Simulation summary

## Ga4In3P5As2 [R3m]
PET-MAD-S 1.6 (machine-learned potential) results
atomic volume: 23 Å^3/atom

## KRbCl₂F₁₂ [R3̄], biaxial ε∥ = +1%, (112̄0) plane
HSE results
c-axis length: 14.95 Å
volumetric mass density: 2.778 g/cm3
mean nearest-neighbour (NN) spacing: 1.924 Å
minimum first-shell distance around F: 1.767 Å
distance from fluorine to the furthest atom in its first coordination sphere: 1.779 Å